PBEsol gives InAl3O6 (R3) a bulk modulus of 214 GPa.